Calculated properties

Crystal; System; Method; Remark; Result
SiOCH, modeled as methylated amorphous SiO₂ with 2.8 Si-CH₃ and 1.4 OH per nm²; "reaction O-H* + MoCl5 → O-MoCl4* + HCl at a full inhibitor layer of butylphosphonic acid (bound by BuPO3H2 + OH* → PC4H10O3* + H2O; 0.7 per nm²), simulation cell cross-section 1.45 nm²"; rev-vdW-DF2//r2SCAN+rVV10; "not checked against measurements; one patch of a glass that a learned potential made; the slab may have a lower form"; "ETS relative to the separated reactants 1.59 eV; ETS − EIS, with the adsorbed state as initial state (IS) 2.89 eV; transition-state destabilization by the inhibitor (positive if raised), inhibited minus uninhibited surface at their respective best sites 1.65 eV; ΔE, separated reactants → adsorbed products 0.59 eV; net reaction energy with reactants and products at infinite separation 0.92 eV"
pristine Ru(0001); "reaction [C2H3O2]* + Ru(EtCp)(NC4H4) → EtCp* + [C2H3O2]Ru(NC4H4)* (Ru(EtCp)(NC4H4) = (ethylcyclopentadienyl)(pyrrolyl)ruthenium) at a full inhibitor layer of acetic acid (bound by AcOH → C2H3O2* + ½ H2; 7.6 per nm²), less one molecule per cell,, simulation cell cross-section 1.57 nm²"; rev-vdW-DF2//r2SCAN+rVV10; "not checked against measurements; from a constrained structure, not a true saddle"; "ETS relative to the separated reactants 4.66 eV; ETS − EIS, with the adsorbed state as initial state (IS) 5.18 eV"
amorphous Si3N4 with 4.3 NH2 and 4.3 NH per nm²; reaction N-H* + GeCl4 → N-GeCl3* + HCl, 1.16 nm² cell; HSE06-D3(BJ)//r2SCAN+rVV10; "r2SCAN+rVV10 missed its lab check on barriers; its edge-sharing tetrahedra may be unusually reactive; one patch of a glass that a learned potential made; the slab has a lower form"; ETS relative to the separated reactants -0.55 eV